{"compound": "B2O3", "space_group": "R-3c", "method": "r²SCAN+rVV10", "calculated least direct gap [eV]": 5.81}